First-principles data

Task: estimate the DFT-HSE06 result for Mg4Te3S (P3m1).
Answer: calculated smallest direct band-gap energy Eg,dir 2.74 eV and calculated Eg (with SOC) 2.45 eV